Simulation summary

Calculations on La2PdCu (Amm2, orthorhombic) with DFT-r2SCAN yield a volume of 25.5 Å³/atom.
With r2SCAN+U, we obtain for Li2Fe3F8 (P-1, triclinic) a volume of 11.1 Å³/atom.